TaNbS<sub>5</sub> [Immm]; DFT-PBEsol; V/N 23.9 Å^3/atom